Q: What does PBEsol, Reuss's bound at 300 K give for Ti3V2Si3 in P63/mcm?
A: The B_R (300 K, PBEsol) is 166.7 GPa.